Calculated properties

[PBE] trigonal Sn3Bi2 (P-3m1, no. 164): ρ_calc = 7.567 g/cc, average nearest-neighbor distance = 3.219 Å, lattice constant a = 5.299 Å, lattice parameter c = 6.986 Å, average Sn-site bond length (first coordination sphere) = 3.271 Å
[PBEsol] rocksalt rubidium chloride (Fm-3m, no. 225): ρ_calc = 2.866 g/cc, average nearest-neighbor distance = 3.272 Å, lattice constant a = 6.544 Å, average nearest-neighbor distance at the 6-coordinate Cl site = 3.272 Å; vs expt.: density = 2.76 g/cm³ (cubic, 298 K), a = 6.553 Å (rock-salt)
[PBE] tetragonal Ta3GeO8 (I-42m, no. 121): ρ_calc = 8.861 g/cc, average nearest-neighbor distance = 1.978 Å, lattice constant a = 5.057 Å, lattice parameter c = 10.90 Å, average Ta-site bond length (first coordination sphere) = 2.141 Å
[PBE] hexagonal AlC (P6_3/mmc, no. 194): ρ_calc = 2.798 g/cc, average nearest-neighbor distance = 2.013 Å, lattice constant a = 3.487 Å, lattice parameter c = 4.395 Å, average nearest-neighbor distance at the 5-coordinate Al site = 2.087 Å